First-principles data

According to r²SCAN+rVV10, a pseudomorphic Mg film on the bare Ti-terminated TiN(111) surface (3 atomic layers) (remark: the slab's magnetism may be an artefact) has a surface work function of 3.95 eV, a closest film–substrate contact to Ti, first film layer of 3.02 Å and an absolute value of the Hirshfeld-projected spin moment per atom, top layer of 0.00 μ_B. According to r2SCAN meta-GGA, a free-standing (110) slab, 3.11 nm thick, of CuAl₂ (copper dialuminide) [I4/mcm] (29 atomic planes, both surfaces truncated at the Al plane 1.35 Å above the next Al plane) (remark: this method missed its lab check on elements' work functions) has a Φ of 4.50 eV. At the r²SCAN+rVV10 level, a coherent epitaxial Os film on Al(100) (1-monolayer film) shows a surface work function of 5.23 eV, a closest film–substrate contact to Al, first film layer of 2.56 Å, an absolute value of the Hirshfeld-projected spin moment per atom, top layer of 0.98 μ_B and a d-band center of the top layer relative to the Fermi level of -1.22 eV. According to r²SCAN+rVV10, a coherent epitaxial Rh film on Fe(100) (3 atomic layers) (remark: the program warned about an electronic state) has a surface work function of 4.75 eV, a closest film–substrate contact to Fe, first film layer of 2.52 Å, an atoms-in-molecules (AIM) charge per atom of the first layer of -0.38 e, an absolute value of the Hirshfeld-projected spin moment per atom, top layer of 1.16 μ_B and a d-band center of the top layer relative to the Fermi level of -1.71 eV. At the PBEsol on rescaled r²SCAN geometries level, a free-standing [0001] NW (diameter 0.56 nm) of Pd₂Si (palladium silicide) [P6̄2m] (6 atoms/cell, cell formula Pd₄Si₂) (remark: this method missed its lab check on elements' work functions; partly reconstructed from the ideal cut) shows a Φ of 4.09 eV. At the rev-vdW-DF2 level, the N(ads) layer on the Mo/Si-terminated (110) facet of tetragonal MoSi₂ (supercell area of 1.25 nm²) (remark: the surface itself rearranges; may be far too high, as forms that rebuild the surface were set aside) shows an electron work function at a surface coverage of 12.0 nm⁻² of 5.17 eV, a mean Bader charge per adsorbate at 12.0 per nm² of -2.00 e, an electron work function at a surface coverage of 13.6 nm⁻² of 5.09 eV, a mean Bader charge per adsorbate at 13.6 per nm² of -2.00 e, an electron work function at a surface coverage of 16.8 nm⁻² of 4.82 eV and a mean Bader charge per adsorbate at 16.8 per nm² of -2.00 e. At the PBEsol on rescaled r²SCAN geometries level, a free-standing (110) slab, 0.45 nm thick, of TiN (titanium nitride) [Fm3̄m] (3 monolayers) (remark: this method missed its lab check on elements' work functions) shows a Φ of 3.25 eV. At the rev-vdW-DF2//r²SCAN+rVV10 level, the clean W(110) surface after uptake of 28.3 F atoms/nm² (0.85 nm² supercell) (remark: a rebuilt layer, which a real surface needn't reach; r2SCAN+rVV10 missed its lab check on level shifts) shows a surface work function of 5.64 eV and a work function shift with respect to the unmodified surface of 0.65 eV. At the rev-vdW-DF2 level, an adlayer of SiCl on Si-terminated Mo5Si3(110) (1.01 nm² cell) shows an electron work function at a surface coverage of 8.0 nm⁻² of 5.62 eV, a mean Bader charge per adsorbate at 8.0 per nm² of -0.05 e, an electron work function at a surface coverage of 9.0 nm⁻² of 5.60 eV and a mean Bader charge per adsorbate at 9.0 per nm² of -0.01 e. At the GGA-PBEsol level, a free-standing (100) slab, 2.96 nm thick, of CoAl (cobalt aluminide) [Pm3̄m] (21-layer slab, Al-terminated on both sides) (remark: this method missed its lab check on elements' work functions) shows a Φ of 3.75 eV. At the r²SCAN+rVV10 level, a coherent epitaxial Cu film on Pd(111) (3 atomic layers) (remark: the slab's magnetism may be an artefact) shows a surface work function of 4.55 eV, a closest film–substrate contact to Pd, first film layer of 2.59 Å, an atoms-in-molecules (AIM) charge per atom of the first layer of 0.12 e, an absolute value of the Hirshfeld-projected spin moment per atom, top layer of 0.01 μ_B and a d-band center of the top layer relative to the Fermi level of -2.35 eV. At the r²SCAN+rVV10 level, initially unpassivated NiAl(110) with chlorine adsorbed to an areal density of 8.7 atoms/nm² (0.92 nm² supercell) (remark: this method missed its lab check on level shifts) shows a surface work function of 4.87 eV and a work function shift with respect to the unmodified surface of 0.00 eV. According to rev-vdW-DF2//r²SCAN+rVV10, initially bare CoSi2(111), ending in a Si-Co-Si trilayer, after adsorbing 0.9 H per nm² (1.10 nm² supercell) has a surface work function of 5.24 eV and a work function shift with respect to the unmodified surface of -0.06 eV. At the RPBE on rescaled r²SCAN geometries level, a free-standing 0.58 nm diameter [100] nanowire of RuAl [Pm-3m] (6 atoms per repeat, as Al3Ru3) (remark: this method missed its lab check on elements' work functions) shows a Φ of 4.03 eV. At the rev-vdW-DF2 level, the CH₃C(ads) layer on TiSi₂(131) (C54 phase, Si/Ti-term., a < b < c) (supercell area of 1.11 nm²) shows an electron work function at a surface coverage of 8.1 nm⁻² of 3.53 eV, a mean Bader charge per adsorbate at 8.1 per nm² of -1.62 e, an electron work function at a surface coverage of 9.0 nm⁻² of 3.57 eV, a mean Bader charge per adsorbate at 9.0 per nm² of -1.61 e, an electron work function at a surface coverage of 10.0 nm⁻² of 3.51 eV and a mean Bader charge per adsorbate at 10.0 per nm² of -1.63 e. According to rev-vdW-DF2, Rh(111) slab with a PF₃ adsorbate layer (supercell area of 1.01 nm²) (remark: a forced packing, past saturation) has an electron work function at a surface coverage of 7.0 nm⁻² of 5.69 eV and a mean Bader charge per adsorbate at 7.0 per nm² of 0.07 e. According to r²SCAN+rVV10, pseudomorphic Os on W(110) (1 monolayer) has a surface work function of 4.72 eV, a closest film–substrate contact to W, first film layer of 2.63 Å, an atoms-in-molecules (AIM) charge per atom of the first layer of -0.44 e, an absolute value of the Hirshfeld-projected spin moment per atom, top layer of 0.00 μ_B and a d-band center of the top layer relative to the Fermi level of -1.35 eV. At the RPBE//r²SCAN+rVV10 level, the clean Ag(111) surface after uptake of 10.4 Cl atoms/nm² (0.86 nm² supercell) (remark: a rebuilt layer, which a real surface needn't reach; r2SCAN+rVV10 missed its lab check on level shifts) shows a surface work function of 5.43 eV and a work function shift with respect to the unmodified surface of 1.17 eV. According to rev-vdW-DF2, an adlayer of acac on Co/Si-terminated CoSi(100) (1.56 nm² cell, acac: acetylacetonate) has an electron work function at a surface coverage of 2.6 nm⁻² of 3.63 eV, a mean Bader charge per adsorbate at 2.6 per nm² of -1.37 e, an electron work function at a surface coverage of 3.2 nm⁻² of 3.31 eV, a mean Bader charge per adsorbate at 3.2 per nm² of -1.17 e, an electron work function at a surface coverage of 3.8 nm⁻² of 3.19 eV and a mean Bader charge per adsorbate at 3.8 per nm² of -0.80 e. According to rev-vdW-DF2, Si-terminated Mo₃Si(110) with an adlayer of Cl atoms (supercell area of 1.35 nm²) (remark: the surface itself rearranges; at best metastable in rev-vdW-DF2; may be far too high, as forms that rebuild the surface were set aside) has an electron work function at a surface coverage of 13.3 nm⁻² of 5.62 eV and a mean Bader charge per adsorbate at 13.3 per nm² of -0.65 e. At the rev-vdW-DF2 level, an adlayer of C2H5 on Al-terminated γ-TiAl(110) (1.37 nm² cell) (remark: the surface itself rearranges; at best metastable in rev-vdW-DF2; may be far too high, as forms that rebuild the surface were set aside) shows an electron work function at a surface coverage of 9.5 nm⁻² of 3.83 eV and a mean Bader charge per adsorbate at 9.5 per nm² of -0.80 e. According to RPBE//r²SCAN+rVV10, initially bare Al(100), after adsorbing 3.1 O per nm² (1.27 nm² cell) (remark: a rebuilt layer, which a real surface needn't reach; r2SCAN+rVV10 missed its lab check on level shifts) has a surface work function of 4.08 eV and a work function shift with respect to the unmodified surface of -0.16 eV. At the r²SCAN+rVV10 level, initially bare Cu(111), after adsorbing 18.2 Cl per nm² (0.66 nm² cell) (remark: a rebuilt layer, which a real surface needn't reach; r2SCAN+rVV10's magnetism here may be an artefact; this method missed its lab check on level shifts) shows a surface work function of 5.94 eV and a work function shift with respect to the unmodified surface of 1.00 eV. At the rev-vdW-DF2 level, C₂H₅-covered Al/Sc-terminated Al₃Sc(111) (supercell area of 1.16 nm²) (remark: at best metastable in rev-vdW-DF2; a forced packing, past saturation) shows an electron work function at a surface coverage of 12.1 nm⁻² of 3.65 eV and a mean Bader charge per adsorbate at 12.1 per nm² of -0.67 e.